Compound & Symmetry & Method & Remark & Mixing enthalpy with respect to P1 MgCdS2 and P1 MgCdSe2 [meV atom⁻¹] \\
\hline
Cd2Mg2S3Se & P1, #1 & HSE06 hybrid DFT & doubtful: it includes the strain energy of another functional's geometry & 3.388 \\